Computed values

Task: estimate the r2SCAN result for a Ga atom (bonded to 4 O at 1.83 to 1.85 Å) in low-density a-InGaZnO$_{4}$ model with ρ = 5.24 g·cm⁻³ (pristine, quenched model 6) (remark: such values missed their lab check; a learned potential made the glass).
Answer: ⁷¹Ga NMR quadrupolar coupling parameter C_Q -14.2 MHz and EFG asymmetry parameter η 0.89